crystal & system & method & remark & result \\
\hline
decomposition of surface-bound MoO$_2$I$_2$ to surface-bound MoO$_2$I and I on Mo(110) with 8.9 coadsorbed C atoms per nm² & 1.12 nm² cell & harmonic transition-state theory on RPBE//rev-vdW-DF2 & the surface itself rearranges; the layer rearranges into a higher form than its reference, and a lower one may exist; the layer has a lower arrangement that the search missed; may include a further rebuilding of the surface; the products may have a lower form, or attract & log10 k$_b$ (s⁻¹ per site, unit coverages) at 300 °C 12.4 \\
surface decomposition of SiH$_3$Cl* to SiH$_2$Cl* + H* on the Si termination of CoSi$_2$(111) & - & harmonic transition-state theory on RPBE//rev-vdW-DF2 & DFT didn't follow the whole path & log10 k$_b$ (s⁻¹ per site, unit coverages) at 300 °C 3.3; log10 of the reaction probability per incident gas molecule at 300 °C -7.1 \\
reaction Cu(hfac)* + H* → Cu* + Hhfac* on Al-terminated θ-CuAl2(001) & Hhfac: hexafluoroacetylacetone (enol), hfac: hexafluoroacetylacetonate & harmonic transition-state theory on rev-vdW-DF2 & this method missed its lab check on barriers; the surface itself rearranges; a lower path, on which other bonds change too, may exist & log10 k$_b$ (s⁻¹ per site, unit coverages) at 300 °C 4.3 \\
the reaction HCl* → Cl* + H* on Rh(111) precovered with 6.0 N per nm² & 1.01 nm² cell & harmonic transition-state theory on RPBE//rev-vdW-DF2 & the layer rearranges into a lower form than its reference; the layer has a lower arrangement that the search missed & log10 k$_b$ (s⁻¹ per site, unit coverages) at 300 °C 9.2 \\